CaFe2O4-type Gd2BaO4 by DFT-r2SCAN => K0 117 GPa
FeNa2Cl4 (space group Pbam) by r2SCAN+U => K0 31 GPa
MnCu4Te4 (space group I-42m) by DFT-r2SCAN => K0 56 GPa
GaZn2Au4Ca (space group R-3m) by DFT-r2SCAN => K0 80 GPa